Calculated properties

Formula  System  Functional  Remark  Result
gaseous YCl3(NHMe2)  name: trichloro(dimethylamine)yttrium  G0W0@ωB97X-D3(BJ)//ωB97X-D3(BJ)  not checked against measurements  binding energy of occupied level 13, counted from the highest, with levels of like energy grouped 23.7 eV; binding energy of occupied level 14, counted from the highest, with levels of like energy grouped 24.4 eV; binding energy of occupied level 15, counted from the highest, with levels of like energy grouped 30.1 eV; binding energy of occupied level 16, counted from the highest, with levels of like energy grouped 33.0 eV
bare Al(111) surface  ordered monolayer of the sulfonic acid C4H10O3S (R-SO3H → RSO3* + ½ H2, R = butyl), 3.63 molecules per nm², 1 per cell  rev-vdW-DF2  this kind of calculation missed its lab check; such changes were mostly too negative; a thicker slab binds a little more weakly  ΔΦ -0.58 eV